* monoclinic Sr2ThLi2Se5 (space group C2/m, monoclinic), in the Sr2ThLi2S5 lattice: DFT-PBEsol lowest ω_opt(Γ) (< 0 if imaginary) 65.03 cm^-1